1. ScF3 (100) facet at its site of sixfold coordination, reaction Sc* + 3 F* + NH3(g) → Sc vacancy + ScF3(NH3)(g) at a top Sc atom (originally bonded to 6 F), surface unit cell of 1.62 nm²: HSE06-D3(BJ)//r²SCAN+rVV10 (remark: not checked against measurements; includes a rearrangement of the surface; the vacancy's form may be peculiar to r2SCAN+rVV10) ΔE_rxn per atom removed (overall reaction) 3.60 eV
2. β-ZrF4(100) with one added ZrF4 unit, reaction Zr* + 4 F* + 2 Hacnac(g) → ZrF2(acnac)2(g) + 2 HF(g) (acnac = 4-iminopent-2-en-2-olate) at the added Zr atom (originally bonded to 6 F), 1.54 nm² cell: ωB97M-V//r²SCAN+rVV10 (remark: r2SCAN+rVV10 missed its lab check on which materials etch) ΔE_rxn per atom removed (overall reaction) 1.85 eV
3. fluorinated anatase TiO2(101) (10.3 F nm⁻²), reaction Ti* + 4 F* + SiH4(g) → Ti vacancy + TiHF3(g) + SiH3F(g) at a top Ti atom (originally bonded to 4 O and 2 F), surface unit cell of 1.16 nm²: HSE06-D3(BJ)//r²SCAN+rVV10 (remark: r2SCAN+rVV10 missed its lab check on which materials etch) ΔE_rxn per atom removed (overall reaction) 4.44 eV
4. exposed (100) plane of delta-phase ZnCl2, reaction Zn* + 2 Cl* + SMe2(g) → Zn vacancy + ZnCl2(SMe2)(g) at a top Zn atom (originally bonded to 4 Cl), surface unit cell of 1.82 nm²: rev-vdW-DF2//r²SCAN+rVV10 (remark: not checked against measurements) ΔE_rxn per atom removed (overall reaction) 1.49 eV